We ran r²SCAN+U on YTiF6 (Immm) and found that its electron effective mass along b is 2.9 m₀, its effective mass of electrons along the crystallographic a axis is 3.0 m₀ and its electron effective mass along c is 11 m₀.

We ran DFT-r2SCAN on LaNiSiH (P4/nmm) and found that its absorptive part of the interband relative permittivity at 3 eV is 8.1 and its absorptive part of the interband relative permittivity at 5 eV is 8.3.

We ran DFT-r2SCAN on Mg3Pd4Sn (I4/mmm) and found that its product of resistivity and electron mean free path along the least favourable axis is 10.1 ×10⁻¹⁶ Ω m².

When Y9AlGe3S21 (R3) is calculated with DFT-r2SCAN, the average partial charge on yttrium by Bader partitioning is 2.06 e, the average partial charge on aluminum by Bader partitioning is 2.36 e, the average partial charge on germanium by Bader partitioning is 1.44 e and the average partial charge on sulfur by Bader partitioning is -1.20 e.